Calculated properties

Within DFT-r2SCAN, Ni$_2$Fe$_2$Ir$_3$ (No. 63) is found to have a total magnetic moment per atom of 1.11 μB per atom.
Co$_2$Ta (No. 227) was studied in DFT-PBEsol, where its total magnetic moment per atom equals 0.19 μB per atom.
Within BEEF-vdW, Al$_4$PtFe$_3$ (No. 123) is found to have a total magnetic moment per atom of 0.12 μB per atom.
Within DFT-r2SCAN, MnYGe (No. 129) is found to have a total magnetic moment per atom of 1.23 μB per atom.
Within DFT-PBEsol, a (100)-oriented surface of Pt$_3$Co$_8$ (No. 12) (d$_{slab}$ = 11.7 Å) is found to have a total magnetic moment per atom of 1.41 μB per atom.
Within DFT-HSE06, the (001) surface of CuZrF6 (C2/m) (8.3 Å film) (remark: doubtful) is found to have a total magnetic moment per atom of 0.12 μB per atom.
Within DFT-r2SCAN, a thin film exposing the (110) face of Fe$_5$O$_8$ (around 10 angstroms thick, outermost oxygen swapped out for sulfur) is found to have a total magnetic moment per atom of 1.54 μB per atom.
Within DFT-PBEsol, a (100)-oriented surface of NiPtFeMo (No. 119) (d$_{slab}$ = 5.4 Å) (remark: doubtful) is found to have a total magnetic moment per atom of 0.45 μB per atom.